(101) surface of α-cristobalite SiO2 with a single-silanol density of 4.9 nm⁻², surface O atom (bonded to H and Si, and to Hf of the adsorbate; level with the adsorbate-free surface's top heavy atom) beside the adsorbed product of the step O-H* + Hf(OMe)4 → O-Hf(OMe)3* + MeOH, surface coverage 0.61 nm⁻² by r2SCAN on r2SCAN+rVV10 geometries (remark: the product may have lower forms) → net Bader charge of the oxygen atom in the ground state -1.45 e, q_Bader(O) with the core hole (hole charge included) -0.87 e